{"compound": "Ag1 Cu1 Mg2 Sb2", "space_group": "I-4c2", "method": "HSE06 hybrid DFT", "calculated band gap [eV]": 0.18}
{"compound": "Ni1 Ra1 Se3", "space_group": "P6_3/mmc", "method": "r2SCAN+rVV10", "calculated band gap [eV]": 0.00}
{"compound": "Cd2 La1 Na1 S2 Te2", "space_group": "R-3m", "method": "r2SCAN+rVV10", "volume [Å³ per atom]": 30.2}
{"compound": "Zr4Nb3VC4N4", "space_group": "P4mm", "method": "r2SCAN meta-GGA", "density [g/cm³]": 7.15, "energy above competing phases [meV/atom]": 40, "cohesive energy [eV/atom]": 7.26, "states at Fermi level [per eV per atom]": 0.27}
{"compound": "Cs2KAg", "space_group": "P21/m", "method": "r2SCAN meta-GGA", "net moment [μB per atom]": 0.00}
{"compound": "Se1 Te4", "space_group": "P3_121", "system": "wavelength: 940, thickness: 600, diameter: 5, bias: 1.2, gap: HSE06, bands: hse06", "method": "HSE06, with r2SCAN's spin-orbit correction", "calculated band gap in the photodiode [eV]": 0.62}
{"compound": "(104) Ir5 Li3 Ni1 Zn1 surface", "space_group": "Amm2", "system": "non-spin-polarized", "method": "r2SCAN meta-GGA", "surface energy [J/m²]": 1.64}
{"compound": "(010) O5 Sr1 Ti2 surface", "space_group": "Cmmm", "method": "r2SCAN meta-GGA", "ionization potential [eV]": 5.53}
{"compound": "Rh5 S8 Tl1", "space_group": "C2/m", "method": "r2SCAN meta-GGA", "remark": "with spin-orbit coupling", "energy above competing phases [meV/atom]": 33}
{"compound": "alpha-As2Te3", "space_group": "C2/m", "system": "temperature: 300, bands: hse06, carriers: holes, doping: 19", "method": "strained cells' stresses (r2SCAN+rVV10)", "longitudinal modulus, as AMSET was given it [GPa]": 51}
{"compound": "SrPtO3", "space_group": "Cmcm", "method": "r2SCAN meta-GGA", "bulk modulus [GPa]": 163}
{"compound": "Ba8 O9 Sr1", "space_group": "I4/mmm", "system": "wavelength: 248, thickness: 2000, diameter: 80, bias: 5, gap: HSE06, bands: semilocal", "method": "HSE06, with r2SCAN's spin-orbit correction", "calculated band gap in the photodiode [eV]": 3.32}
{"compound": "MgZnTi2O6", "space_group": "R3", "method": "HSE06 hybrid DFT", "electronic permittivity": 4.44, "lowest optical vibration at Γ [cm⁻¹]": 145, "highest vibration at Γ, with the longitudinal shift [cm⁻¹]": 809}
{"compound": "Ga2 Y1", "space_group": "P6/mmm", "method": "r2SCAN, harmonic", "lowest optical phonon at Γ (negative if imaginary) by r2SCAN [cm⁻¹]": 44, "highest phonon at Γ without the LO shift by r2SCAN [cm⁻¹]": 275, "lowest phonon among the waves that double the cell (negative if imaginary) by r2SCAN [cm⁻¹]": 53, "most imaginary phonon (negative, or 0 if there is none) by r2SCAN [cm⁻¹]": 0, "top of the phonon spectrum by r2SCAN [cm⁻¹]": 282, "mean phonon frequency by r2SCAN [cm⁻¹]": 148}
{"compound": "Cu2 Li1 Mn6 Te9", "space_group": "Pmmn", "method": "r2SCAN meta-GGA", "energy of formation [eV per atom]": -0.45}
{"compound": "B8 Ta3", "space_group": "P6/mmm", "system": "spin-orbit: if heavy", "method": "the Boltzmann equation for a metal (on r2SCAN's electron-phonon coupling, with PBEsol's spin-orbit correction)", "phonon-limited resistivity at 300 K [μΩ cm]": 20.19, "phonon-limited resistivity at 300 K along the best direction in r2SCAN, with any correction for spin-orbit coupling [μΩ cm]": 14.05, "ratio of the highest to the lowest resistivity by direction in r2SCAN, with any correction for spin-orbit coupling": 1.84, "mean free path of electrons at 300 K in r2SCAN, with any correction for spin-orbit coupling [nm]": 7.9, "Drude lifetime of the electrons at 300 K in r2SCAN, with any correction for spin-orbit coupling [fs]": 11.8, "resistivity at 300 K of a square wire 8 nm wide in r2SCAN, with any correction for spin-orbit coupling [μΩ cm]": 21.5}
{"compound": "Ca3 Sn1 Te4", "space_group": "Pm-3m", "method": "r2SCAN+rVV10", "calculated band gap [eV]": 0.54}
{"compound": "(211) In20 O32 Sn1 Zn3 surface", "space_group": "P-43m", "method": "r2SCAN+rVV10", "remark": "perhaps lowered by a distortion", "surface energy [J/m²]": 0.98}
{"compound": "Li3Mn4CoNi4Si4", "space_group": "P-43m", "method": "DFT (PBEsol)", "phonon-limited resistivity at 300 K along the best direction [μΩ cm]": 20.61, "mean spin polarisation of a current that phonons alone scatter [%]": 93, "size of the mean spin polarisation of a current that phonons alone scatter [%]": 93, "largest spin polarisation along any direction of a current that phonons alone scatter [%]": 93}
{"compound": "β-CdP2", "space_group": "P43212", "method": "r2SCAN meta-GGA", "net moment [μB per atom]": 0.00}
{"compound": "tetragonal silver indium disulfide", "system": "temperature: 600, bands: hse06, carriers: holes, doping: 19", "method": "derived from AMSET without the carriers' screening of phonons (r2SCAN's bands fitted to HSE06's, with spin-orbit coupling), and from the phonons' Boltzmann equation (r2SCAN+rVV10)", "peak figure of merit with holes at 600 K for the lattice scaled from 300 K": 0.93}
{"compound": "Ba4 Ge2 N5 Na1 O1", "space_group": "P-1", "method": "r2SCAN meta-GGA", "volume [Å³ per atom]": 18.8}
{"compound": "As10 P2 Ru4 Th1", "space_group": "C2/m", "system": "temperature: 300", "method": "r2SCAN meta-GGA", "lattice thermal conductivity in its best direction at 300 K by the Boltzmann equation in r2SCAN [W/(m K)]": 5.37, "mean lattice thermal conductivity with one isotope of each element at 300 K by the Boltzmann equation in r2SCAN [W/(m K)]": 5.29, "share of the heat-carrying phonons' scattering that is by four-phonon collisions at 300 K by the Boltzmann equation in r2SCAN [%]": 8.2, "free path beyond which half of the heat is carried at 300 K by the Boltzmann equation in r2SCAN [nm]": 19.8, "lattice thermal conductivity along a at 300 K by the Boltzmann equation in r2SCAN [W/(m K)]": 4.99, "lattice thermal conductivity along b at 300 K by the Boltzmann equation in r2SCAN [W/(m K)]": 5.26}
{"compound": "N7 Si2 Ti4", "space_group": "P-3m1", "system": "double counting: following, kelvin: 600, wavelength: 555", "method": "r2SCAN+DMFT at 600 K with no U on the anions", "paramagnet's gap in DMFT's optics [eV]": 0.0, "reflectance at 555 nm by DMFT [%]": 9, "absorption coefficient at 555 nm by DMFT [per μm]": 12.9, "weight of the conductivity under 0.5 eV by DMFT, as a share of the bands' [%]": 91, "solar absorptance of a metal's flat surface by DMFT [%]": 50, "daylight transmittance of a metal's 10 nm film by DMFT [%]": 82}
{"compound": "As3 Ba2 Ca2 F5 Zn3", "space_group": "P4/nmm", "method": "HSE06 with independent particles", "electronic permittivity by independent particles on HSE06's bands": 6.94, "absorption coefficient at 193 nm on HSE06's bands [per μm]": 130.10}
{"compound": "Ag1 Au2 Pd1", "space_group": "P4/mmm", "method": "r2SCAN meta-GGA", "energy of formation [eV per atom]": -0.12}
{"compound": "silicon(IV) sulfide (SiS2)", "space_group": "I-42d", "system": "(101) surface plane", "method": "r2SCAN meta-GGA", "surface energy [J/m²]": 0.26}
{"compound": "ZnBeTe2", "space_group": "Pna21", "method": "r2SCAN meta-GGA", "bulk modulus [GPa]": 54}
{"compound": "Cu2 Ge2 Li5", "space_group": "P-3m1", "system": "spin-orbit: if heavy", "method": "r2SCAN meta-GGA", "resistivity at 300 K of a square wire 8 nm wide in r2SCAN, with any correction for spin-orbit coupling [μΩ cm]": 19.8}
{"compound": "Lu1 N1 O4", "space_group": "I-4", "method": "r2SCANh", "calculated least direct gap [eV]": 4.23, "density [g/cm³]": 3.92, "energy above competing phases [meV/atom]": 143}
{"compound": "ordered RbNaSnSbBr0.5Cl0.5", "space_group": "P-3m1", "method": "derived from AMSET without the carriers' screening of phonons (r2SCAN's bands fitted to HSE06's, with spin-orbit coupling), and from the phonons' Boltzmann equation (r2SCAN+rVV10)", "peak figure of merit with electrons at 600 K for the lattice scaled from 300 K": 1.25}
{"compound": "rubidium auride (RbAu)", "space_group": "Fm-3m", "system": "temperature: 300, bands: hse06, carriers: holes, doping: 19", "method": "phonons at Γ and the response to a field (r2SCAN+rVV10)", "static permittivity, as AMSET was given it": 5.9, "polar phonon's effective energy [meV]": 11}